{"formula": "InAl5As5Sb", "sg": "Cm", "case": "neutral Al vacancy (site 4 of 5), 36-atom cell", "xc": "PBEsol", "remark": "doubtful", "net spin moment of the cell [μB]": 0.154, "largest spin moment on one atom [μB]": 0.027}
{"formula": "half-Heusler HfRhAs", "case": "neutral Rh self-interstitial, 24-atom host supercell", "xc": "TM", "net spin moment of the cell [μB]": 1.074, "largest spin moment on one atom [μB]": 0.486}